Simulation summary

Crystal  Symmetry  System  Method  Result
AuCl3  P21/c, #14  under +4.5% shear between [001] and [010]  M08-HX  strong-absorption onset (α = 10 μm⁻¹) 5.455 eV; reflectance R at λ = 589 nm 10.21 %; refractive index at a wavelength of 589 nm 1.939; Im(ñ) at 589 nm 0.000; refractive index at a wavelength of 193 nm 1.674; Im(ñ) at 193 nm 0.958
SrMg2Hg2  I4/mmm  -  HSE06  electronic DOS in a window of about ±0.2 eV centered on the Fermi energy 0.489 states/eV per atom; elastic stiffness constant C11 30.56 GPa; elastic stiffness constant C12 42.84 GPa; elastic stiffness constant C13 33.60 GPa; elastic stiffness constant C33 59.67 GPa; elastic stiffness constant C44 23.61 GPa
RhSn2  Fm-3m, #225  -  WC  electronic DOS in a window of about ±0.2 eV centered on the Fermi energy 0.407 states/eV per atom; mean carrier speed at the Fermi energy 8.015 10⁵ m/s
orthorhombic CsPbBr3  -  +1% uniaxial deformation along [001]  HSE06  calculated min. direct gap 3.882 eV